{"formula": "Bi2(SeO3)3", "sg": "P21/c", "case": "Cl on O's site, site 4e at 0.06 0.05 0.43", "xc": "r2SCAN with HSE06 band edges", "transition level ε(+/0) measured from the VBM [eV]": 2.53, "transition level ε(+/0) measured down from the CBM [eV]": 2.25, "transition level ε(0/-) measured from the VBM [eV]": 2.93, "transition level ε(0/-) measured down from the CBM [eV]": 1.85}
{"formula": "cubic BP", "case": "substitutional silicon on the boron site", "xc": "hybrid DFT (HSE06)", "remark": "further charges may be stable", "transition level ε(+/0) measured from the VBM [eV]": 1.91, "transition level ε(+/0) measured down from the CBM [eV]": 0.06}
{"formula": "MgCd2ZnO4", "sg": "Imma", "case": "O vacancy, site 8i at 0.23 0.25 0.49", "xc": "hybrid DFT (HSE06)", "remark": "further charges may be stable", "transition level ε(2+/+) measured from the VBM [eV]": 1.67, "transition level ε(2+/+) measured down from the CBM [eV]": 0.25, "transition level ε(+/0) measured from the VBM [eV]": 1.75, "transition level ε(+/0) measured down from the CBM [eV]": 0.17}
{"formula": "Cu4Zr7S16", "sg": "R3m", "case": "Nb on Zr's site, site 9b at 0.16 0.84 0.39", "xc": "r2SCAN with HSE06 band edges", "transition level ε(+/0) measured from the VBM [eV]": 0.95, "transition level ε(+/0) measured down from the CBM [eV]": 0.14}
{"formula": "LaAgOS", "sg": "P4/nmm", "case": "substitutional fluorine on the oxygen site", "xc": "hybrid DFT (HSE06)", "remark": "The perfect crystal gains by a distortion that a defect or a carrier set off in another calculation, so it is probably unstable at 0 K, and these numbers are for the undistorted form", "transition level ε(+/0) measured from the VBM [eV]": 2.38, "transition level ε(+/0) measured down from the CBM [eV]": 0.00}
{"formula": "InGaZnO4", "sg": "P2/m", "case": "substitutional nitrogen on the oxygen site paired with an indium vacancy, alloy in an ordered configuration", "xc": "hybrid DFT (HSE06)", "remark": "N_O–v_In(+2) may not be converged", "transition level ε(2+/+) measured from the VBM [eV]": 2.21, "transition level ε(2+/+) measured down from the CBM [eV]": 0.77}
{"formula": "olivine-type Ca2SiS4", "case": "hydrogen interstitial", "xc": "DD-RSH-CAM", "transition level ε(+/-) measured from the VBM [eV]": 3.07, "transition level ε(+/-) measured down from the CBM [eV]": 2.22}
{"formula": "scheelite-type YVO4", "sg": "I41/a", "case": "Mg on Y's site", "xc": "r2SCAN with HSE06 band edges", "remark": "further charges may be stable", "transition level ε(0/-) measured from the VBM [eV]": 0.75, "transition level ε(0/-) measured down from the CBM [eV]": 3.65}